DFT results

GeSi3 in P-4m2, -0.75% biaxial strain in the (001) plane
functional: optPBE-vdW
energy relative to the unstrained cell: 1.208 meV/atom
mean in-plane stress, positive in tension: -1.197 GPa

body-centered tetragonal In, -1.5% biaxial strain in the (100) plane
functional: PET-OMat-S (machine-learned potential)
energy relative to the unstrained cell: 2.973 meV/atom
mean in-plane stress, positive in tension: -1.146 GPa

tetrarooseveltite (BiAsO4), -0.5% biaxial strain in the (110) plane
functional: LDA
energy relative to the unstrained cell: 0.406 meV/atom
mean in-plane stress, positive in tension: -1.026 GPa

orthorhombic SnWO4 in Pnna, +1.5% biaxial strain in the (100) plane
functional: r²SCAN
energy relative to the unstrained cell: 3.486 meV/atom
mean in-plane stress, positive in tension: 2.691 GPa

tetragonal NbAs in I4_1md, +2% biaxial strain in the (110) plane, other dimensions held
functional: vdW-DF3-opt2
energy relative to the unstrained cell: 16.58 meV/atom
mean in-plane stress, positive in tension: 7.587 GPa

monoclinic LiC2O2 in C2/m, +2% biaxial strain in the (010) plane
functional: mBEEF
energy relative to the unstrained cell: 1.607 meV/atom
mean in-plane stress, positive in tension: 2.128 GPa

orthorhombic ordered Sn0.5Si0.5O2 in Cmmm, +3% biaxial strain in the (010) plane
functional: MACE-MPA-0 (machine-learned potential)
energy relative to the unstrained cell: 35.96 meV/atom
mean in-plane stress, positive in tension: 17.49 GPa

tetragonal Bi2Na2O2SSe in P4mm, +0.75% uniaxial strain along [001]
functional: PBEsol
energy relative to the unstrained cell: 0.238 meV/atom
uniaxial stress, positive in tension: 0.544 GPa

monoclinic Cd2SrRb2S4 in C2/m, -2% biaxial strain in the (001) plane
functional: PBEsol
energy relative to the unstrained cell: 4.800 meV/atom
mean in-plane stress, positive in tension: -1.423 GPa

Ga3AlP4 in P-4m2, -1.5% biaxial strain in the (001) plane
functional: LAK
energy relative to the unstrained cell: 4.451 meV/atom
mean in-plane stress, positive in tension: -2.344 GPa

tetragonal NbSrNO2 in I4cm, +0.5% uniaxial strain along [110]
functional: r²SCAN
energy relative to the unstrained cell: 0.260 meV/atom
uniaxial stress, positive in tension: 1.231 GPa

orthorhombic CoPS in Pmn2_1, -1% uniaxial strain along [100]
functional: LDA
energy relative to the unstrained cell: 1.094 meV/atom
uniaxial stress, positive in tension: -2.657 GPa

CsVOBrCl3 in P1, +1% biaxial strain in the (100) plane
functional: LDA
energy relative to the unstrained cell: 0.301 meV/atom
mean in-plane stress, positive in tension: 0.195 GPa

orthorhombic GaAl3P2As2 in Amm2, -0.8% uniaxial strain along [100]
functional: PET-OMAD-S (machine-learned potential)
energy relative to the unstrained cell: 0.464 meV/atom
uniaxial stress, positive in tension: -0.867 GPa

B2 AlRu in Pm-3m, +1.5% biaxial strain in the (110) plane, other dimensions held
functional: PET-MAD-S 1.6 (machine-learned potential)
energy relative to the unstrained cell: 8.387 meV/atom
mean in-plane stress, positive in tension: 6.512 GPa

monoclinic KBr2 in C2/m, +4.5% biaxial strain in the (100) plane
functional: r²SCAN
energy relative to the unstrained cell: 5.584 meV/atom
mean in-plane stress, positive in tension: 0.513 GPa

Ga2Al2PAs3 in Fmm2, +0.75% biaxial strain in the (001) plane
functional: GFN1-xTB (tight binding)
energy relative to the unstrained cell: 0.695 meV/atom
mean in-plane stress, positive in tension: 0.648 GPa

WPd3 in I4/mmm, -1% uniaxial strain along [110]
functional: EAM (force field)
energy relative to the unstrained cell: 0.556 meV/atom
uniaxial stress, positive in tension: -1.149 GPa

monoclinic AuNa4IBrCl in P2/m, +0.8% uniaxial strain along [001]
functional: MACE-MPA-0 (machine-learned potential)
energy relative to the unstrained cell: 0.127 meV/atom
uniaxial stress, positive in tension: 0.178 GPa

monoclinic K2HOCl in P2_1/m, +2% uniaxial strain along [001]
functional: r2SCAN+D4
energy relative to the unstrained cell: 0.821 meV/atom
uniaxial stress, positive in tension: 0.636 GPa

tetragonal ordered CdS0.6Te0.4 in I-4m2, -1.5% uniaxial strain along [001]
functional: PET-OMAD-S+D3(BJ) (machine-learned potential)
energy relative to the unstrained cell: 0.344 meV/atom
uniaxial stress, positive in tension: -0.244 GPa

rhombohedral Cd5SSeTe3 in R3m, -1.6% uniaxial strain along [0001]
functional: PET-OMAD-S (machine-learned potential)
energy relative to the unstrained cell: 1.338 meV/atom
uniaxial stress, positive in tension: -0.852 GPa

orthorhombic AlIn3P2As2 in Amm2, +1.5% uniaxial strain along [001], other dimensions held
functional: PBEsol
energy relative to the unstrained cell: 1.632 meV/atom
uniaxial stress, positive in tension: 1.369 GPa

rock-salt NbC in Fm-3m, +3.6% shear strain between [110] and [001]
functional: PET-OMat-S (machine-learned potential)
energy relative to the unstrained cell: 5.225 meV/atom
shear stress: 4.298 GPa

Pb3SnS4 in Amm2, +0.8% biaxial strain in the (001) plane
functional: optB86b-vdW
energy relative to the unstrained cell: 1.294 meV/atom
mean in-plane stress, positive in tension: 1.056 GPa

rhombohedral Pb3Mg2S5 in R-3m, +2% uniaxial strain along [1-100]
functional: r2SCAN+rVV10
energy relative to the unstrained cell: 1.952 meV/atom
uniaxial stress, positive in tension: 1.372 GPa

trigonal ordered Mg0.5Zn0.5S in P3m1, +3% uniaxial strain along [1-100]
functional: vdW-DF-cx
energy relative to the unstrained cell: 3.768 meV/atom
uniaxial stress, positive in tension: 1.878 GPa

rhombohedral ordered Ga0.25Al0.75N in R3m, -2% biaxial strain in the (0001) plane
functional: CHGNet 0.3.0+D3(BJ) (machine-learned potential)
energy relative to the unstrained cell: 10.44 meV/atom
mean in-plane stress, positive in tension: -7.822 GPa

monoclinic NbLaBa2O6 in C2/m, -1% uniaxial strain along [100]
functional: r²SCAN
energy relative to the unstrained cell: 0.791 meV/atom
uniaxial stress, positive in tension: -1.592 GPa

rhombohedral Al5In2As6Sb in R3m, -2.25% biaxial strain in the (0001) plane
functional: r2SCAN+D3(BJ)
energy relative to the unstrained cell: 11.57 meV/atom
mean in-plane stress, positive in tension: -3.241 GPa

monoclinic Al2Ag2SSe3 in C2, +2.4% uniaxial strain along [100]
functional: LDA
energy relative to the unstrained cell: 1.910 meV/atom
uniaxial stress, positive in tension: 1.187 GPa

α-cristobalite SiO2, +1% biaxial strain in the (110) plane
functional: PET-MAD-S 1.6 (machine-learned potential)
energy relative to the unstrained cell: 0.443 meV/atom
mean in-plane stress, positive in tension: 0.488 GPa